Computed values

wurtzite aluminum antimonide (P6₃mc, no. 186), -0.75% uniaxial strain along [0001] by DFT-r2SCAN → computed VBM–CBM gap 1.3 eV; vs measured: unstrained AlSb (F-43m): band gap = 1.65 eV (indirect)
InTlK₂ (F4̄3m, no. 216), -2.4% uniaxial strain along [110] by TPSS → computed VBM–CBM gap 0.0 eV
Ga₃InAl₂As₆ (P31m, no. 157), +1.6% biaxial strain in the (0001) plane, other dimensions held by HSE06@PBE → computed VBM–CBM gap 0.9 eV
SnHfS₄ (P3̄m1, no. 164), +1.2% biaxial strain in the (0001) plane by DFT-r2SCAN → computed VBM–CBM gap 1.2 eV